PBE0-D3(BJ) gives the gas-phase reaction WCl5(thf) → WCl5 + THF (thf: tetrahydrofuran) a W-O distance to the leaving ligand in the reactant of 2.141 Å, a total Wiberg-Mayer bond order to the leaving ligand of 0.38, a relaxed force constant of the bond that breaks of 133 N/m, a Bader charge on the leaving ligand in the reactant of 0.13 e and an electronic dissociation energy to unrelaxed fragments of 174 kJ/mol.

CCSD(T)//ωB97X-D3(BJ) predicts that the gas-phase dissociative electron attachment e⁻ + Al(OMe)3 → Al(OMe)2 + OCH3⁻ (remark: not checked against measurements) has a thermochemical threshold energy at 0 K of 3.43 eV.

ωB97M-V/SMD//B3LYP-D4 predicts that the second intermediate in the aqueous cleavage of the Si-O bond of SiF3-OSi(CH3)3 (a cluster model of a silylated oxide or low-k film) by OH⁻ (3 further explicit waters, etchant at 1 mol/L, associative path; at this point: adduct) has a Si-O Wiberg bond order (bond to the leaving group) of 0.61, an intrinsic atomic orbital charge on the central Si of 1.93 e and an intrinsic atomic orbital charge on the leaving O of -1.03 e.

r2SCAN+rVV10 gives a Pca2_1 HfO₂(111) ferroelectric capacitor with Rh(111) electrodes under short-circuit boundary conditions (single-domain film of 6 cation layers, sharp interfaces, fcc Rh electrodes strained to the film lattice, P relative to cubic fluorite) (remark: not checked against measurements) an out-of-plane polarization in the film's middle as a share of the bulk's of 104 %.